Task: estimate the HSE06 result for Cs2SrCl4 (space group I4/mmm, No. 139).
Answer: bulk modulus K 16 GPa

Task: estimate the r2SCAN result for Mg2TeSe (space group P-4m2, No. 115).
Answer: bulk modulus K 43 GPa